Computed values

## pristine am-InGaZnO₄ surface, surface O atom (bonded to 3 Zn, and to Si of the adsorbate; 1.6 Å below the adsorbate-free surface's top heavy atom) beside intact adsorbed SiHCl3, coverage = 0.86/nm2
r²SCAN+rVV10 results
remark: one small patch, and a learned potential made the glass; partly dissociated, with a bond stretched by over 18%; at best metastable, as a reacted form is lower
O-Zn bond length (min): 2.04 Å
max. O-Zn bond distance: 2.23 Å
oxygen–silicon bond distance to the adsorbate: 1.65 Å